{"formula": "Ru(tmm)(CO)3* → Ru(CO)3* + tmm* on the Ru(10-15) surface", "case": "tmm: trimethylenemethane", "xc": "rev-vdW-DF2", "remark": "this method puts whole depositions too far uphill", "reaction energy with each species adsorbed separately [eV]": -0.83}
{"formula": "bare (110) face of tungsten", "case": "reaction HfI4 → HfI3* + I* at a full inhibitor layer of ethanol (bound by EtOH → C2H5O* + ½ H2; 6.7 per nm²), less one molecule per cell,, surface cell area 1.48 nm²", "xc": "rev-vdW-DF2//r2SCAN+rVV10", "remark": "not checked against measurements; the inhibitors move aside, over an unknown barrier; the reference layer relaxed to a lower form", "energy of the adsorbed products relative to the separated reactants [eV]": -0.07}
{"formula": "a-SiO2 slab with 4.1 surface OH per nm²", "case": "reaction O-H* + HfCp2Cl2 → O-Hf(C5H5)2Cl* + HCl (HfCp2Cl2 = dichlorobis(cyclopentadienyl)hafnium) at a full inhibitor layer of acetic acid (bound by AcOH + OH* → C2H3O2* + H2O; 3.4 per nm²), less one molecule per cell,, surface cell area 1.45 nm²", "xc": "optB88-vdW//r2SCAN+rVV10", "remark": "not checked against measurements; one patch of a glass that a learned potential made; the separated products may be too high; the slab has a lower form", "reaction energy between isolated reactants and isolated products [eV]": -0.33}
{"formula": "elementary step N(CH3)3* + O* → CH3N(CH2)CH3* + OH* on Mo(110)", "xc": "RPBE//rev-vdW-DF2", "remark": "not checked against measurements", "reaction energy with each species adsorbed separately [eV]": 0.61}
{"formula": "amorphous Si3N4 with 4.3 NH2 and 4.3 NH per nm²", "case": "reaction N-H* + Ru(tmm)(CO)3 → N-Ru(CO)3(tmm·H)* (Ru(tmm)(CO)3 = tricarbonyl(trimethylenemethane)ruthenium) at a full inhibitor layer of pivalic acid (bound by tBuCOOH + NH2* → C5H9O2* + NH3; 3.4 per nm²), less one molecule per cell,, 1.16 nm² cell", "xc": "optB88-vdW//r2SCAN+rVV10", "remark": "not checked against measurements; its edge-sharing tetrahedra may be unusually reactive; one patch of a glass that a learned potential made; the slab has a lower form", "energy of the adsorbed products relative to the separated reactants [eV]": 0.98}
{"formula": "LaF3(0001)", "case": "ligand transfer F* + TiCl4 → Cl* + TiFCl3, which hands Cl to a top La atom (originally bonded to 9 F), 1.33 nm² cell", "xc": "RPBE//r2SCAN+rVV10", "remark": "not checked against measurements; other bonds change too", "ΔE (separated reactants → separated products) [eV]": -0.19, "reaction energy from the separated reactants to the adsorbed products, before desorption [eV]": 0.05, "E_des(product) [eV]": -0.25}
{"formula": "the reaction cyclo[CCH(O)CHCHCH]* → CCHCHCHCHO* on Rh(211)", "xc": "RPBE//rev-vdW-DF2", "remark": "not checked against measurements", "reaction energy with each species adsorbed separately [eV]": -1.10}
{"formula": "clean TiN(100)", "case": "reaction Ru(tmm)(CO)3 → Ru(tmm)(CO)2* + CO* (Ru(tmm)(CO)3 = tricarbonyl(trimethylenemethane)ruthenium) at a full inhibitor layer of butanal (bound by butanal → C4H7O* + ½ H2; 5.6 per nm²), surface cell area 1.78 nm²", "xc": "r2SCAN+rVV10", "remark": "not checked against measurements; the inhibitors move aside, over an unknown barrier", "energy of the adsorbed products relative to the separated reactants [eV]": 1.06}
{"formula": "direct dissociation of CF* to adsorbed C and adsorbed F over Ir(211)", "xc": "optB88-vdW//rev-vdW-DF2", "remark": "not checked against measurements", "reaction energy with each species adsorbed separately [eV]": -0.21}
{"formula": "the reaction CHNH* → HCN* + H* on Co(0001)", "xc": "optB88-vdW//rev-vdW-DF2", "remark": "not checked against measurements", "reaction energy with each species adsorbed separately [eV]": -0.33}
{"formula": "AlH(CH3)2F(ads) → Al(CH3)2F(ads) + H(ads) on Al-terminated RuAl(100)", "xc": "r2SCAN+rVV10//rev-vdW-DF2", "remark": "this method puts whole depositions too far uphill", "reaction energy with each species adsorbed separately [eV]": 0.47}